Computed values

r2SCAN run on amorphous 5:1:6 indium-gallium-zinc oxide, O atom (bonded to 1 In and 3 Zn; 3.20 Å from the defect) at an O vacancy (charge 0; the missing O was bonded to 1 In and 2 Zn; nearest metals In at 1.3 Å, Zn at 1.7 Å, Zn at 2.7 Å, Zn at 2.8 Å and Zn at 3.2 Å) (remark: such values missed their lab check; a learned potential made the glass; includes a lasting rearrangement of the glass) finished: C_Q(¹⁷O) = 2.26 MHz, quadrupolar asymmetry = 0.48
r2SCAN run on amorphous 2:1:3 indium-gallium-zinc oxide, O atom (neighbours Ga at 1.81 Å (which has 3 O), Ga at 1.88 Å (5 O), In at 2.12 Å (5 O); 2.1 Å from the defect) at an O vacancy with one H 3.6 Å away (charge -1; as H on metal; the missing O was bonded to 1 In, 2 Ga and 1 Zn; the metals nearest to the vacant site are Ga at 1.3 Å, In at 1.7 Å, Zn at 2.7 Å, Ga at 3.1 Å and Zn at 3.3 Å) (remark: such values missed their lab check; a learned potential made the glass; metals trap two of the electrons, and in HSE06 such forms are almost never as stable as charge +1) finished: C_Q(¹⁷O) = 5.05 MHz, quadrupolar asymmetry = 0.28
HSE06 on r²SCAN geometries run on amorphous indium-zinc oxide (2:1 In:Zn), O atom (bonded to 3 In; 3.34 Å from the defect) at an O vacancy with one H 3.1 Å away (charge -1; as H on metal; the missing O was bonded to 3 In; the metals nearest to the vacant site are In at 1.5 Å, In at 2.1 Å, In at 2.4 Å, Zn at 2.4 Å and In at 3.6 Å) (remark: such values missed their lab check; a learned potential made the glass; it may ionize in a larger cell; metals trap two of the electrons, and in HSE06 such forms are almost never as stable as charge +1; includes a lasting rearrangement of the glass) finished: C_Q(¹⁷O) = 4.12 MHz
HSE06 on r²SCAN geometries run on amorphous 1:2:1 indium-gallium-zinc oxide, O atom (bonded to 2 In and 1 Zn; 3.29 Å from the defect) at an O vacancy (charge 0; the missing O was bonded to 1 In and 2 Ga; nearest metals Ga at 1.6 Å, In at 1.9 Å, Ga at 2.4 Å, Zn at 2.8 Å and In at 3.6 Å) (remark: such values missed their lab check; a learned potential made the glass) finished: C_Q(¹⁷O) = 5.62 MHz
HSE06 on r²SCAN geometries run on amorphous indium-zinc oxide (5:1 In:Zn), O atom (neighbours In at 2.03 Å (which has 5 O), In at 2.07 Å (5 O), In at 2.13 Å (5 O); 3.86 Å from the defect) at an O vacancy with one H 2.3 Å away (charge -1; as H on metal; the missing O was bonded to 1 In and 2 Zn; the metals nearest to the vacant site are Zn at 1.5 Å, Zn at 1.6 Å, In at 1.8 Å, In at 3.0 Å and In at 3.7 Å) (remark: such values missed their lab check; a learned potential made the glass; it may ionize in a larger cell; metals trap two of the electrons, and in HSE06 such forms are almost never as stable as charge +1) finished: C_Q(¹⁷O) = 5.73 MHz, quadrupolar asymmetry = 0.13
HSE06 on r²SCAN geometries run on amorphous InGaZnO4, O atom (bonded to 1 In, 1 Ga and 1 Zn; 2.78 Å from the defect) at an O vacancy with one H 3.4 Å away (charge -1; as H on metal; the missing O was bonded to 3 In and 1 Ga; the metals nearest to the vacant site are Ga at 1.5 Å, Zn at 1.9 Å, Ga at 2.2 Å, Zn at 3.2 Å and Ga at 3.3 Å) (remark: such values missed their lab check; a learned potential made the glass; metals trap two of the electrons, and in HSE06 such forms are almost never as stable as charge +1) finished: C_Q(¹⁷O) = 5.41 MHz
HSE06 on r²SCAN geometries run on amorphous In-Ga oxide (In:Ga = 1:5), O atom (bonded to 3 Ga; 2.90 Å from the defect) at an O vacancy holding one H (charge +1; as H on metal; the missing O was bonded to 1 In and 2 Ga; nearest metals Ga at 1.6 Å, Ga at 2.0 Å, In at 2.5 Å, Ga at 3.3 Å and Ga at 3.6 Å) (remark: such values missed their lab check; a learned potential made the glass) finished: C_Q(¹⁷O) = 5.93 MHz
LAK on r²SCAN geometries run on amorphous indium-gallium oxide (2:1 In:Ga), O atom (bonded to 4 In and 1 Ga; 2.86 Å from the defect) at an O vacancy holding one H (charge +1; as H on metal; the missing O was bonded to 4 In; nearest metals In at 2.0 Å, In at 2.2 Å, In at 2.3 Å, In at 2.6 Å and In at 3.6 Å) (remark: such values missed their lab check; a learned potential made the glass; the sign means little, as η is near 1) finished: C_Q(¹⁷O) = -0.70 MHz
HSE06 on r²SCAN geometries run on amorphous indium-zinc oxide (1:3 In:Zn), O atom (bonded to 1 In and 3 Zn; 3.79 Å from the defect) at two interstitial H from a split H2 (charge 0; as one H on metal and a hydroxyl; the metals nearest to either H are Zn at 1.6 Å, Zn at 2.3 Å, Zn at 2.4 Å, Zn at 2.4 Å and Zn at 2.6 Å) (remark: such values missed their lab check; a learned potential made the glass) finished: C_Q(¹⁷O) = 0.85 MHz
r2SCAN run on amorphous In-Ga-Zn oxide (In:Ga:Zn = 5:1:3), O atom (bonded to 4 In; 3.28 Å from the defect) at an O vacancy holding one H (charge +1; as H on metal; the missing O was bonded to 2 In and 2 Zn; nearest metals Zn at 1.9 Å, Zn at 2.0 Å, In at 2.2 Å, In at 2.4 Å and Ga at 3.3 Å) (remark: such values missed their lab check; a learned potential made the glass) finished: C_Q(¹⁷O) = -2.94 MHz, quadrupolar asymmetry = 0.79
r2SCAN run on amorphous 1:1:2 indium-gallium-zinc oxide, O atom (neighbours Zn at 1.98 Å (which has 4 O), Zn at 2.00 Å (4 O), In at 2.15 Å (5 O), In at 2.25 Å (6 O); 2.56 Å from the defect) at an O vacancy (charge 0; the missing O was bonded to 1 In and 2 Zn; nearest metals Zn at 1.6 Å, Zn at 1.6 Å, In at 2.1 Å, Zn at 2.8 Å and In at 3.0 Å) (remark: such values missed their lab check; a learned potential made the glass) finished: C_Q(¹⁷O) = 2.74 MHz, quadrupolar asymmetry = 0.45
r2SCAN run on amorphous 3:2:1 indium-gallium-zinc oxide, O atom (bonded to 1 In and 3 Ga; to 3 Ga without the defect; 2.89 Å from the defect) at an O vacancy holding one H (charge -1; as H on metal; the missing O was bonded to 2 In and 2 Ga; nearest metals Ga at 1.6 Å, In at 2.1 Å, Ga at 2.2 Å, In at 2.8 Å and Zn at 3.4 Å) (remark: such values missed their lab check; a learned potential made the glass; it may ionize in a larger cell; metals trap two of the electrons, and in HSE06 such forms are almost never as stable as charge +1) finished: C_Q(¹⁷O) = 4.45 MHz, quadrupolar asymmetry = 0.58
LAK on r²SCAN geometries run on amorphous gallium-zinc oxide (1:2 Ga:Zn), O atom (bonded to 2 Ga and 1 Zn; 3.69 Å from the defect) at interstitial H (charge +1; as a hydroxyl; nearest metals Ga at 2.2 Å, Ga at 2.4 Å, Zn at 2.5 Å, Zn at 2.7 Å and Zn at 2.9 Å) (remark: such values missed their lab check; a learned potential made the glass) finished: C_Q(¹⁷O) = 4.23 MHz
r2SCAN run on amorphous gallium-zinc oxide (5:1 Ga:Zn), O atom (bonded to 2 Ga and 2 Zn; 3.56 Å from the defect) at interstitial H (charge +1; as a hydroxyl; nearest metals Ga at 2.4 Å, Zn at 2.6 Å, Ga at 2.6 Å, Zn at 3.1 Å and Ga at 3.1 Å) (remark: such values missed their lab check; a learned potential made the glass; includes a lasting rearrangement of the glass; the sign means little, as η is near 1) finished: C_Q(¹⁷O) = 3.23 MHz, quadrupolar asymmetry = 0.91
HSE06 on r²SCAN geometries run on amorphous indium-gallium oxide (1:1 In:Ga), O atom (bonded to 2 In and 1 Ga; 3.65 Å from the defect) at interstitial H (charge -1; as a hydroxyl; nearest metals Ga at 2.3 Å, In at 2.6 Å, In at 2.7 Å, Ga at 2.7 Å and Ga at 2.7 Å) (remark: such values missed their lab check; a learned potential made the glass; metals trap two of the electrons, and in HSE06 such forms are almost never as stable as charge +1; includes a lasting rearrangement of the glass) finished: C_Q(¹⁷O) = 3.76 MHz
HSE06 on r²SCAN geometries run on amorphous 1:4:1 indium-gallium-zinc oxide, O atom (bonded to 1 In, 2 Ga and 1 Zn; to 2 Ga and 1 Zn without the defect; 2.39 Å from the defect) at an O vacancy with one H 2.6 Å away (charge -1; as H on metal; the missing O was bonded to 1 In and 2 Ga; the metals nearest to the vacant site are Ga at 1.4 Å, In at 1.9 Å, Ga at 2.1 Å, Zn at 3.1 Å and Ga at 3.4 Å) (remark: such values missed their lab check; a learned potential made the glass; metals trap two of the electrons, and in HSE06 such forms are almost never as stable as charge +1) finished: C_Q(¹⁷O) = -4.09 MHz
r2SCAN run on amorphous indium-gallium oxide (1:2 In:Ga), O atom (bonded to 1 In and 2 Ga; 3.63 Å from the defect) at interstitial H (charge -1; as a hydroxyl; nearest metals In at 2.5 Å, In at 2.5 Å, In at 2.5 Å, Ga at 2.9 Å and Ga at 3.1 Å) (remark: such values missed their lab check; a learned potential made the glass; metals trap two of the electrons, and in HSE06 such forms are almost never as stable as charge +1; includes a lasting rearrangement of the glass) finished: C_Q(¹⁷O) = -3.52 MHz, quadrupolar asymmetry = 0.34
r2SCAN run on amorphous gallium-zinc oxide (1:5 Ga:Zn), O atom (bonded to 1 Ga and 2 Zn; 3.69 Å from the defect) at interstitial H (charge +1; as a hydroxyl; nearest metals Zn at 2.4 Å, Zn at 2.5 Å, Zn at 2.6 Å, Zn at 2.6 Å and Ga at 2.8 Å) (remark: such values missed their lab check; a learned potential made the glass) finished: C_Q(¹⁷O) = 4.92 MHz, quadrupolar asymmetry = 0.31
r2SCAN run on amorphous gallium-zinc oxide (1:1 Ga:Zn), O atom (bonded to 2 Ga and 2 Zn; to 2 Ga and 1 Zn without the defect; 3.12 Å from the defect) at an O vacancy (charge +2; the missing O was bonded to 1 Ga and 2 Zn; nearest metals Zn at 2.5 Å, Zn at 2.5 Å, Ga at 2.8 Å, Ga at 3.1 Å and Ga at 3.4 Å) (remark: such values missed their lab check; a learned potential made the glass; includes a lasting rearrangement of the glass) finished: C_Q(¹⁷O) = -2.69 MHz, quadrupolar asymmetry = 0.73
LAK on r²SCAN geometries run on amorphous 2:3:1 indium-gallium-zinc oxide, O atom (bonded to 1 In, 2 Ga and 1 Zn; 3.79 Å from the defect) at interstitial H (charge +1; as a hydroxyl; nearest metals Zn at 2.5 Å, In at 2.7 Å, Zn at 2.7 Å, In at 2.8 Å and Ga at 3.1 Å) (remark: such values missed their lab check; a learned potential made the glass; includes a lasting rearrangement of the glass) finished: C_Q(¹⁷O) = -1.12 MHz
LAK on r²SCAN geometries run on amorphous In-Zn oxide (In:Zn = 1:2), O atom (bonded to 4 In at 2.18 to 2.25 Å), defect-free, quenched sample 5 (remark: such values missed their lab check; a learned potential made the glass) finished: C_Q(¹⁷O) = 1.79 MHz
HSE06 on r²SCAN geometries run on amorphous indium-gallium oxide (3:1 In:Ga), O atom (bonded to 2 In and 1 Ga; 2.59 Å from the defect) at an O vacancy holding one H (charge +1; as H on metal; the missing O was bonded to 3 In and 1 Ga; nearest metals In at 2.0 Å, In at 2.4 Å, Ga at 2.5 Å, In at 2.6 Å and In at 2.8 Å) (remark: such values missed their lab check; a learned potential made the glass; includes a lasting rearrangement of the glass) finished: C_Q(¹⁷O) = 5.39 MHz
r²SCAN with semicore states run on amorphous gallium-zinc oxide (2:1 Ga:Zn), O atom (bonded to 2 Ga and 2 Zn at 1.88 to 2.14 Å), quenched, defect-free, sample ID 6 (remark: such values missed their lab check; a learned potential made the glass) finished: C_Q(¹⁷O) = -4.04 MHz
r2SCAN run on amorphous 1:3:6 indium-gallium-zinc oxide, O atom (bonded to 1 In, 1 Ga and 2 Zn; to 1 In, 1 Ga and 1 Zn without the defect; 3.36 Å from the defect) at interstitial H (charge -1; as H on metal; nearest metals Zn at 1.7 Å, Ga at 1.9 Å, Ga at 2.8 Å, In at 2.8 Å and Zn at 2.9 Å) (remark: such values missed their lab check; a learned potential made the glass; usually not the lowest form at this charge) finished: C_Q(¹⁷O) = 3.33 MHz, quadrupolar asymmetry = 0.46